First-principles data

According to optB88-vdW on rev-vdW-DF2 geometries, an ordered monolayer of the phosphonic acid C12H24F3O3P (R-PO(OH)2 → RPO3H* + ½ H2, R = 12,12,12-trifluorododecyl) on pristine Rh(111) (3.22 molecules per nm², 1 per cell) (remark: this kind of calculation missed its lab check; such changes were mostly too negative; noisy by about 0.05 eV) has a work function shift ΔΦ on coating of -0.80 eV. According to optB88-vdW on rev-vdW-DF2 geometries, an ordered monolayer of the phosphonic acid C8H19O3P (R-PO(OH)2 → RPO3* + H2, R = octyl) on pristine Ta(110) (5.21 molecules per nm², 2 per cell) (remark: this kind of calculation missed its lab check; such changes were mostly too negative; noisy by about 0.05 eV) has a work function shift ΔΦ on coating of -2.92 eV.